1. H_i near the Al2O3/InP(001) interface with In termination, 1.5 Å into the InP from interface 2, the lower cation-terminated (001) face of InP against Al2O3, bonded to 1 P at charge +1, bonded to 2 In at charge -1: HSE06 hybrid DFT (remark: one site in one model; one charge is only metastable; this method missed its lab check) thermodynamic charge transition level ε(+1/0) referenced to the InP valence band maximum 1.77 eV, trap level (+1/0) below E_C of InP -0.44 eV, +1/0 CTL referenced to the VBM of amorphous Al2O3 3.06 eV, E_c − E(+1/0), amorphous Al2O3 2.37 eV, thermodynamic charge transition level ε(+1/-1) referenced to the InP valence band maximum 1.66 eV, trap level (+1/-1) below E_C of InP -0.34 eV